- MgZnAl [P-62m]: r²SCAN-L volume per atom 17.3 A^3/atom
- SrGa3Al [I4mm]: AM05+SOC density of electronic states g(E) within roughly 0.2 eV on either side of the Fermi level 0.233 states/eV per atom
- monoclinic yttrium niobate (YNbO4) [P2/c, #13]: DFT-PBEsol polycrystalline transverse sound velocity 3.514 km/s, Debye temperature from elastic wave velocities 510.9 K
- ZrV2CuN [P4/mmm], on the lattice of ZrTi2CuN: PET-OMAD-S (machine-learned potential) (remark: without LO-TO splitting) highest Γ-point phonon frequency 642 1/cm
- orthorhombic Rb2PdSe2 [Immm, #71]: DFT (r2SCAN) maximum zone-centre vibrational frequency of the computational cell 228.8 1/cm
- cubic In4SbBi3 [P-43m, #215]: rSCAN volume per atom 37.9 A^3/atom
- monoclinic HgSbP [Cm, #8], +0.8% uniaxial deformation along [010]: HSE12s calculated bandgap 0.00 eV
- monoclinic CaCdZnS3 [Cm, #8]: DFT (LDA) orientationally averaged effective hole mass (harmonic average) 0.590 m_e